Computed values

crystal & space group & theory & remark & ΔH$_{mix}$ relative to SrTiO$_3$ (I4/mcm) and SrSnO$_3$ (I4/mcm) [meV atom⁻¹] \\
\hline
strontium titanium tin oxide Sr$_2$TiSnO$_6$ & I4/m & MACE-MPA-0 (machine-learned potential) & doubtful: the cell and its end members may not have kept one structure & 1.340 \\